Compound	System	Theory	Remark	Initial-state O 1s binding-energy shift (relative to its element's mean in the defect-free film) [eV]	Initial-state O 1s binding-energy shift (relative to the same atom without the defect) [eV]
amorphous ternary oxide containing indium and gallium in a mole ratio of 3 to 1	O atom (bonded to 3 In; 2.93 Å from the defect) at an O vacancy holding one H (charge +1; as H on metal; the missing O was bonded to 3 In and 1 Ga; nearest metals In at 2.1 Å, In at 2.1 Å, Ga at 2.4 Å, In at 2.6 Å and In at 3.6 Å)	r2SCAN meta-GGA	not checked against measurements; a learned potential made the glass; without the cell's charged background, about 0.2 eV higher per unit of positive charge; with the core hole its sign may differ	-0.24	0.00
amorphous In-Ga-Zn oxide (In:Ga:Zn = 3:2:1)	O atom (bonded to 2 In, 1 Ga and 1 Zn; 3.57 Å from the defect) at an O vacancy with two H 2.1 and 4.1 Å away (charge +2; as one H on metal and a hydroxyl; the missing O was bonded to 1 In and 2 Ga; the metals nearest to the vacant site are Ga at 2.4 Å, In at 2.5 Å, Ga at 2.6 Å, In at 3.2 Å and In at 3.3 Å)	r2SCAN meta-GGA	not checked against measurements; a learned potential made the glass; without the cell's charged background, about 0.2 eV higher per unit of positive charge; with the core hole its sign may differ	0.62	0.23
amorphous In-Ga-Zn-O (In:Ga:Zn = 5:1:6)	O atom (bonded to 1 In and 3 Zn; 3.67 Å from the defect) (the higher in shift of 2 such) at interstitial H (charge +1; as a hydroxyl; nearest metals Zn at 2.2 Å, In at 2.5 Å, Zn at 2.5 Å, In at 2.5 Å and In at 2.6 Å)	r2SCAN meta-GGA	not checked against measurements; a learned potential made the glass; without the cell's charged background, about 0.2 eV higher per unit of positive charge; with the core hole its sign may differ	0.48	0.39
amorphous ternary oxide containing indium and zinc in a mole ratio of 1 to 1	O atom (neighbours Zn at 2.04 Å (which has 5 O), In at 2.11 Å (6 O), In at 2.18 Å (3 O), In at 2.23 Å (6 O); 3.4 Å from the defect) at an O vacancy (charge 0; the missing O was bonded to 2 In and 2 Zn; nearest metals In at 1.4 Å, Zn at 1.7 Å, In at 2.6 Å, Zn at 2.7 Å and Zn at 3.0 Å)	r2SCAN meta-GGA	not checked against measurements; a learned potential made the glass; it may ionize in a larger cell; with the core hole its sign may differ	0.07	-0.19